First-principles data

Calculations on a T-phase (P42/nmc) Hf₀.₅Zr₀.₅O₂ (001) film with 4 layers of metal ions and vacuum on both sides (indexed on a 3.6 × 3.6 × 5.2 Å cell, Hf and Zr in alternate planes, with 2 × (O replaced by 2 F) on each face per 26 Å² cell) with PBEsol on r2SCAN+rVV10 geometries (remark: not checked against measurements; the film left that phase as it relaxed, and what it became depends on the search; the bare film is only metastable) yield an energy change from the bare film (per O replaced by 2 F, taking up HF and giving off H2O, negative if favorable) of -2.131 eV.